DFT results

calcite calcium carbonate; r2SCAN; formation enthalpy: -2.43 eV/atom; vs experiment: formation enthalpy -1206.9 kJ/mol (calcite, 298 K)
Zr3Ru4In (Im-3m); r2SCAN; formation enthalpy: -0.63 eV/atom
gadolinium niobate (GdNbO4) (C2/c, no. 15); r2SCAN; formation enthalpy: -3.41 eV/atom
CuZr4S8 (F-43m, no. 216); r2SCAN; formation enthalpy: -1.66 eV/atom
ZnBe3Se4 (I-42m, no. 121); r2SCAN; formation enthalpy: -0.90 eV/atom
ordered Mg0.25Zn0.75Te (P-43m, no. 215); r2SCAN; formation enthalpy: -0.68 eV/atom
GeO2 (Pa-3); r2SCAN; formation enthalpy: -1.58 eV/atom; vs experiment: GeO2 (phase not stated): formation enthalpy -536.8 kJ/mol (298 K)
ordered MgTe0.8S0.2 (I-4m2, no. 119); HSEsol; formation enthalpy: -1.10 eV/atom